First-principles data

Zr₃O (P6₃22), Sc-for-Zr substitution (Sc_Zr), on 1 of 18 sublattice sites by DFT-r2SCAN → density of states within about 0.4 eV of the Fermi energy 0.639 states/eV per atom
Hf2Nb2CN2 (C2), B substituting for C, 1 in 5 by DFT-PBEsol (remark: doubtful: it relaxed to a cell whose proportions differ from the given one's by over 8%) → density of states within about 0.4 eV of the Fermi energy 0.441 states/eV per atom
PdAl5 (I4/mcm) by DFT-PBEsol → density of states within about 0.4 eV of the Fermi energy 0.278 states/eV per atom
Ta7MoSi4 (C2), middle pair by DFT-HSE06 → density of states within about 0.4 eV of the Fermi energy 0.451 states/eV per atom
A15 Mo₃Sn (Pm-3n), Ga-for-Mo substitution (Ga_Mo), on 1 of 24 sublattice sites by rev-vdW-DF2 → density of states within about 0.4 eV of the Fermi energy 0.586 states/eV per atom
SnGe3Si (Cm), neutral Ge-on-Si antisite (site 2 of 2), 30-atom cell by DFT-r2SCAN → density of states within about 0.4 eV of the Fermi energy 0.041 states/eV per atom
Sr₄SbP₂ (I-42d), Ge-for-Sb substitution (Ge_Sb), on 1 of 4 sublattice sites by DFT-HSE06 → density of states within about 0.4 eV of the Fermi energy 0.493 states/eV per atom
Pd₇Cu₂ (P-31m), neutral vacant Cu site (Va_Cu), 27-atom supercell by BEEF-vdW → density of states within about 0.4 eV of the Fermi energy 1.364 states/eV per atom